DFT results

DFT (PBEsol) run on ScPdAuZn (F-43m) (remark: without LO-TO splitting) finished: highest Γ-point phonon frequency = 231 cm-1
DFT (PBEsol) run on Nb3GaC2 (P63/mmc), Si substituting for Ga, 1 in 8 finished: substitutional energy = 0.07 eV
hybrid DFT (HSE06) run on Cu3 Pt1 (No. 221), vanadium incorporated on the platinum sublattice, 1 out of 8 (remark: doubtful: it includes the strain energy of another functional's geometry) finished: substitutional energy = 0.84 eV
DFT (r2SCAN) run on Co2 Ge1 Ru1 Si2 (No. 99) finished: magnetization M = 0.31 μB/atom